Calculated properties

Q: What does OFR2 give for Ni2H (space group P-3m1)?
A: The density of electronic states g(E) within roughly 0.4 eV on either side of the Fermi level is 1.384 states/eV per atom, the spin polarisation of the electronic states near the Fermi level is -20.62 % and the maximum site-projected spin moment is 0.166 μB.

Q: What does GGA-PBEsol give for CuPt2Zn (space group P4/mmm) (remark: doubtful: the average over energy may be far from the value at the Fermi level itself, and can even change the other way)?
A: The density of electronic states g(E) within roughly 0.4 eV on either side of the Fermi level is 0.585 states/eV per atom.

Q: What does HSE06 hybrid DFT give for Ge4MoTi (space group C2/m)?
A: The density of electronic states g(E) within roughly 0.4 eV on either side of the Fermi level is 0.289 states/eV per atom.

Task: estimate the GGA-PBEsol result for InLaSc (space group P4/nmm).
Answer: density of electronic states g(E) within roughly 0.4 eV on either side of the Fermi level 1.308 states/eV per atom

Task: estimate the PBEsol+SOC result for Cu on the Ru site (Cu(Ru)) (site 3 of 4) in Co7NiRu4 (space group P3m1) (25% Cu-doped).
Answer: density of electronic states g(E) within roughly 0.4 eV on either side of the Fermi level 1.212 states/eV per atom, total spin magnetic moment of the cell 10.22 μB, maximum site-projected spin moment 1.701 μB and largest single-atom μ_orb (magnitude) 0.084 μB

Q: What does HSE06 hybrid DFT give for a neutral W-on-Ti antisite defect (W(Ti)) (site 2 of 4) in C10CrTi8W (space group C2/m) (periodic cell with 40 atoms)?
A: The density of electronic states g(E) within roughly 0.4 eV on either side of the Fermi level is 0.165 states/eV per atom, the spin polarisation of the electronic states near the Fermi level is -11.18 %, the total spin magnetic moment of the cell is 5.119 μB and the maximum site-projected spin moment is 2.444 μB.

Task: estimate the HSE06 hybrid DFT result for ordered Hf0.6Zr0.4N (space group Cm).
Answer: density of electronic states g(E) within roughly 0.4 eV on either side of the Fermi level 0.266 states/eV per atom

Q: What does GGA-PBEsol give for La2N2Te2Ti (space group I4/mmm)?
A: The density of electronic states g(E) within roughly 0.4 eV on either side of the Fermi level is 0.147 states/eV per atom.

Q: What does HSE06 hybrid DFT give for a neutral Hf vacancy (site 2 of 3) in Hf5Zn (space group P4/mmm) (24-atom cell)?
A: The density of electronic states g(E) within roughly 0.4 eV on either side of the Fermi level is 0.789 states/eV per atom.

Task: estimate the r²SCAN-L result for Al8CuIrPt2 (space group C222).
Answer: density of electronic states g(E) within roughly 0.4 eV on either side of the Fermi level 0.412 states/eV per atom

Task: estimate the SCAN+rVV10 result for Fe on the Nb site (Fe(Nb)) in niobium hemicarbide (space group P-3m1) (1 in every 18 substituted).
Answer: density of electronic states g(E) within roughly 0.4 eV on either side of the Fermi level 0.473 states/eV per atom

Task: estimate the r2SCAN meta-GGA result for Al on the Cu site (Al(Cu)) in Ba2CuO3 (space group Immm) (1 in every 5 substituted) (remark: doubtful: the average over energy may be far from the value at the Fermi level itself, and can even change the other way).
Answer: density of electronic states g(E) within roughly 0.4 eV on either side of the Fermi level 0.111 states/eV per atom

Task: estimate the GGA-PBEsol result for Rh on the Ni site (Rh(Ni)) in L12 FeNi3 (space group Pm-3m) (1 in every 24 substituted).
Answer: density of electronic states g(E) within roughly 0.4 eV on either side of the Fermi level 0.886 states/eV per atom, spin polarisation of the electronic states near the Fermi level -51.34 % and maximum site-projected spin moment 2.867 μB

Task: estimate the rVV10 result for AlPt3 (space group I4/mcm).
Answer: density of electronic states g(E) within roughly 0.4 eV on either side of the Fermi level 0.508 states/eV per atom

Task: estimate the GGA-PBEsol result for B3CSc4Ta2 (space group P1).
Answer: density of electronic states g(E) within roughly 0.4 eV on either side of the Fermi level 0.651 states/eV per atom, Voigt–Reuss–Hill shear modulus 67.81 GPa, Hill-averaged Young's modulus 170.4 GPa, excess enthalpy over a mechanical mixture of C2/c Sc2TaC2 and C2/c Sc2TaB2 -2.948 meV per atom, Poisson's ratio (Voigt–Reuss–Hill average) 0.256 and polycrystalline longitudinal sound velocity 5.724 km/s

Task: estimate the HSE06 hybrid DFT result for MoNi5 (space group Cmmm).
Answer: density of electronic states g(E) within roughly 0.4 eV on either side of the Fermi level 0.547 states/eV per atom

Q: What does HSE12s give for a neutral Co interstitial in Y4Co4Ga (space group C2/m) (27-atom cell)?
A: The density of electronic states g(E) within roughly 0.4 eV on either side of the Fermi level is 0.520 states/eV per atom.

Q: What does r2SCAN meta-GGA give for Ga2O8SbW (space group Cmmm) (remark: doubtful: two programs disagree under PBEsol)?
A: The density of electronic states g(E) within roughly 0.4 eV on either side of the Fermi level is 0.136 states/eV per atom.

Q: What does r2SCAN meta-GGA give for AuHf (space group Pmma)?
A: The density of electronic states g(E) within roughly 0.4 eV on either side of the Fermi level is 0.923 states/eV per atom.

Task: estimate the r2SCAN meta-GGA result for Cd on the Ag site (Cd(Ag)) in Ag3Pt (space group Pm-3m) (1 in every 24 substituted) (remark: doubtful: the k-mesh, or the interpolation on it, may be too coarse).
Answer: density of electronic states g(E) within roughly 0.4 eV on either side of the Fermi level 0.257 states/eV per atom

Q: What does mBEEF give for CuNb16Rh15 (space group I4/mmm)?
A: The density of electronic states g(E) within roughly 0.4 eV on either side of the Fermi level is 0.826 states/eV per atom.

Task: estimate the HSE06 hybrid DFT result for a neutral Te vacancy (V(Te)) (site 2 of 8) in MoTe8TiW2 (space group P3m1) (periodic cell with 36 atoms).
Answer: density of electronic states g(E) within roughly 0.4 eV on either side of the Fermi level 0.215 states/eV per atom

Q: What does HSE06 hybrid DFT give for a neutral Ge-on-Al antisite defect (Ge(Al)) (4-fold site) in AgAl4Ge2La (space group R-3m) (periodic cell with 32 atoms)?
A: The density of electronic states g(E) within roughly 0.4 eV on either side of the Fermi level is 0.243 states/eV per atom.

Task: estimate the optB88-vdW result for As on the S site (As(S)) (site 2 of 3) in NbS3Te3W2 (space group Cm) (1 in every 9 substituted).
Answer: density of electronic states g(E) within roughly 0.4 eV on either side of the Fermi level 0.349 states/eV per atom

Task: estimate the HSE12s result for HfSc2Zn6Zr3 (space group I4mm).
Answer: density of electronic states g(E) within roughly 0.4 eV on either side of the Fermi level 0.532 states/eV per atom and excess enthalpy over a mechanical mixture of P4/mmm ScZr2Zn3 and P4/mmm ScHf2Zn3 -0.617 meV per atom

Q: What does GGA-PBEsol give for neutral H at an interstitial site (H(i)) in CMn6N2 (space group P-31m) (periodic cell with 27 atoms)?
A: The density of electronic states g(E) within roughly 0.4 eV on either side of the Fermi level is 0.878 states/eV per atom, the spin polarisation of the electronic states near the Fermi level is 11.89 %, the total spin magnetic moment of the cell is 31.21 μB and the maximum site-projected spin moment is 1.682 μB.

Task: estimate the DFT-LDA result for BaMgZn2Ga2 (space group P-3m1).
Answer: density of electronic states g(E) within roughly 0.4 eV on either side of the Fermi level 0.451 states/eV per atom

Q: What does HSE06 hybrid DFT give for a neutral As vacancy (V(As)) (3-fold site) in AlAs2B3P2 (space group P3m1) (periodic cell with 32 atoms)?
A: The density of electronic states g(E) within roughly 0.4 eV on either side of the Fermi level is 0.045 states/eV per atom.

Task: estimate the HSE06 hybrid DFT result for Rh6Ta7 (space group R-3m).
Answer: density of electronic states g(E) within roughly 0.4 eV on either side of the Fermi level 0.677 states/eV per atom

Q: What does GGA-PBEsol give for Co on the Ni site (Co(Ni)) (next to 9 Ni and 3 Pd) in Ni2PdPt (space group R-3m) (25% Co-doped)?
A: The density of electronic states g(E) within roughly 0.4 eV on either side of the Fermi level is 1.403 states/eV per atom, the spin polarisation of the electronic states near the Fermi level is -44.28 %, the total spin magnetic moment of the cell is 4.361 μB and the maximum site-projected spin moment is 1.891 μB.

Q: What does r2SCAN meta-GGA give for Al2HfN2Zr5 (space group Amm2)?
A: The density of electronic states g(E) within roughly 0.4 eV on either side of the Fermi level is 0.534 states/eV per atom, the Voigt–Reuss–Hill shear modulus is 98.37 GPa, the Hill-averaged Young's modulus is 241.6 GPa, the excess enthalpy over a mechanical mixture of Cmcm Hf3AlN and Cmcm Zr3AlN is 1.171 meV per atom, the Poisson's ratio (Voigt–Reuss–Hill average) is 0.228 and the polycrystalline longitudinal sound velocity is 6.383 km/s.

Q: What does vdW-DF-C09 give for Mg on the Zn site (Mg(Zn)) in CLaZn (space group C2/m) (1 in every 8 substituted)?
A: The density of electronic states g(E) within roughly 0.4 eV on either side of the Fermi level is 0.676 states/eV per atom.